Computed values

We ran DFT-PBE on a (010)-oriented surface of Ta2NbCN2 (Amm2, no. 38) (slab thickness = 9.2 Å) and found that its work function is 4.51 eV. We ran DFT-PBEsol on a slab cut parallel to the (110) plane of Li2GaPTe (thickness: approx. 10 Å, indexing: ordered cell, substitution: Ag for outermost Li) and found that its work function is 4.75 eV.